When the NV center (V_C–N_C) in cubic diamond (C) (charge -2, spin 1/2, about Cs symmetry, nucleus: C with 4 C at 1.51 to 1.56 Å, 1.51 Å from the atom with the most spin, mean of 2 alike) is calculated with HSE06, the ¹³C hyperfine tensor eigenvalue with the smallest absolute value is -5.72 MHz, the ¹³C hyperfine principal value A_2 (intermediate in magnitude) is -10.7 MHz, the largest-magnitude principal component of the carbon-13 HFC tensor is -11.0 MHz and the core contribution to A_iso(¹³C) is 1.08 MHz.

We ran RPBE//r2SCAN+rVV10 on the reaction La* + 3 F* + NH3(g) → La vacancy + LaF3(NH3)(g) at a top La atom (originally bonded to 9 F) on LaF3(0001) (1.33 nm² cell) (remark: not checked against measurements) and found that its overall reaction energy per atom removed is 2.32 eV.

When polar orthorhombic (Pca21) ZrO2 with Lu on 6.25% of the cation sites and compensating vacancies on 1.56% of the O sites (stress-free, one quasi-random Zr30Lu2O63 cell, single domain, axis 1 the long one and 3 along the polarization as counted from fluorite) is calculated with HSE06 (remark: not checked against measurements), the stiffness tensor element c11 is 339 GPa, the stiffness tensor element c22 is 391 GPa, the stiffness tensor element c33 is 391 GPa, the stiffness tensor element c23 is 130 GPa, the stiffness tensor element c13 is 102 GPa and the stiffness tensor element c12 is 134 GPa.

We ran r2SCAN ΔSCF on r2SCAN+rVV10 geometries on a Br atom (in Br3Si; bonded to Si, and to Al of the surface) of reacted SiBr4 (split into Br3Si (on Al and Ni) and Br (on Al and Ni)) on clean NiAl(110) surface (coverage 1.08 × 10¹⁴ cm⁻²) (remark: its lab check passed, but had no case like this; other products may be lower) and found that its Br 3d5/2 BE (vs. E_F, one-point calibration to experiment) is 69.33 eV.

When the ligand transfer F* + Al(CH3)3 → CH3* + AlF(CH3)2, which hands CH3 to a top Ca atom (originally bonded to 7 F) on CaF2(111) surface (cell area 1.52 nm²) is calculated with ωB97M-V//r2SCAN+rVV10 (remark: not checked against measurements; the ligand ends on another atom), the overall reaction energy, separated reactants to separated products is 1.06 eV.

When an isolated neutral Pt–Bi atom pair (ΔE = E_pair − ΣE_atom, lowest electronic state identified) is calculated with scalar-relativistic Hartree-Fock (remark: not checked against measurements), the pair potential V(r) at r = 1 Å is 404.7 eV and the pair potential V(r) at r = 1.1 Å is 261.4 eV.

We ran CCSD(T)//ωB97X-D3(BJ) on the gas-phase ion-pair formation e⁻ + CrOCl → CrO⁺ + Cl⁻ + e⁻ (remark: not checked against measurements; some of this molecule's thresholds have a large triples correction; spin-contaminated) and found that its thermochemical threshold at 0 K is 9.09 eV.

When Al-site Nb (Nb_Al) in α-Al2O3 in R-3c, No. 167 (in the q = +2 charge state) is calculated with HSE06, the on-site spring constant k_min of niobium in the most compliant direction is 32.0 eV/Å², the middle eigenvalue of the on-site force-constant matrix of Nb is 40.3 eV/Å² and the on-site spring constant k_max of niobium in the direction of greatest stiffness is 40.3 eV/Å².

We ran ωB97M-V//ωB97X-D3(BJ) on the gas-phase dissociative electron attachment e⁻ + Al(iPr)Cl2 → Al(iPr)Cl + Cl⁻ (remark: not checked against measurements) and found that its thermochemical threshold at 0 K is 1.54 eV.

We ran PBE0-D3(BJ)//ωB97X-D3(BJ) on the gas-phase dissociative ionization e⁻ + B(SH) → B + SH⁺ + 2 e⁻ (remark: not checked against measurements) and found that its thermochemical threshold at 0 K is 14.47 eV.

We ran a collision-limit estimate on PBE0-D3(BJ) on the gas-phase reaction W(iBu)F5 → WF5 + iBu (remark: not checked against measurements) and found that its upper limit of log10 k∞ (k∞ in s⁻¹) at 200 °C is 0.1, its upper limit of log10 k∞ (k∞ in s⁻¹) at 300 °C is 3.7 and its upper limit of log10 k∞ (k∞ in s⁻¹) at 400 °C is 6.3.

When I abstraction from adsorbed SiI3OC(CH3)(CHC(CH3)(O)), giving SiI2OC(CH3)(CHC(CH3)(O))* + I*, on Si-terminated NiSi2(111) is calculated with harmonic transition-state theory on RPBE//rev-vdW-DF2, the log10 of the reverse rate constant in s⁻¹ at 300 °C, per site at unit coverages is -0.9 and the log10 of the probability of reaction per surface impingement from the gas at 300 °C is -10.8.

We ran RPBE//r2SCAN+rVV10 on the ligand transfer F* + AlCl3 → Cl* + AlFCl2, which hands Cl to a top Si atom (originally bonded to 3 O and 1 F) on F-covered α-cristobalite SiO2(101), 4.9 F per nm² (cell area 1.63 nm²) (remark: r2SCAN+rVV10 missed its lab check on barriers; a higher saddle may lie on the way) and found that its intrinsic activation energy (relative to the adsorbed reactant) is 0.92 eV, its E_TS relative to the separated reactants is 0.93 eV, its reverse activation energy from the adsorbed products is 0.63 eV and its E_a,overall (largest rise from any state to a later one, incl. desorption) is 0.93 eV.

We ran transition-state theory with Eckart tunneling on r2SCAN-D4//ωB97X-D3(BJ) on the gas-phase oxidative addition Ru(acac)2(CO) + HCl → RuH(acac)2Cl(CO) (acac: acetylacetonate) (remark: the same calculation in ωB97M-V missed its lab check on rates; may be far slower at low pressure) and found that its log10 k_HPL at 100 °C (k in cm³/molecule/s) is -16.8, its log10 k_HPL at 200 °C (k in cm³/molecule/s) is -16.1, its log10 k_HPL at 300 °C (k in cm³/molecule/s) is -15.6 and its log10 k_HPL at 400 °C (k in cm³/molecule/s) is -15.2.

We ran HSE06 on r2SCAN+rVV10 geometries on planar-constrained hexagonal h-Ga0.75Sc0.25N with 16.7% of the cations replaced by La (fully relaxed, single Ga28Sc12La8N48 SQS) (remark: not checked against measurements) and found that its relative energy (wurtzite phase = 0) is 218.9 meV per formula unit.

We ran r2SCAN on an O interstitial defect (O_i) in Au in Fm-3m, No. 225 (O2 partial pressure of 1 bar, provided no compound precipitates) (remark: this method missed its lab check on heats of solution) and found that its log₁₀ solubility of O (O/host atomic ratio) at 100 °C is -20.5, its log₁₀ solubility of O (O/host atomic ratio) at 400 °C is -13.2 and its log₁₀ solubility of O (O/host atomic ratio) at 800 °C is -9.8.